First-principles data

According to r2SCAN+rVV10, a shorted metal-ferroelectric-metal structure of Pca2_1 HfO2(111) with Re(0001) as top and bottom electrodes (6 cation planes thick, hcp Re strained to fit the film, abrupt single-domain model, polarization counted from cubic fluorite, at the interface that the polarization points away from) (remark: not checked against measurements) has a number of contacts per unit area between film O and electrode Re atoms of 11.1 per nm², a d_min(O_film–Re_electrode) of 2.03 Å, a ⟨d⟩ of O(film)–Re(electrode) contacts of 2.28 Å, a number of contacts per unit area between film Hf and electrode Re atoms of 31.2 per nm², a d_min(Hf_film–Re_electrode) of 3.07 Å and a ⟨d⟩ of Hf(film)–Re(electrode) contacts of 3.46 Å.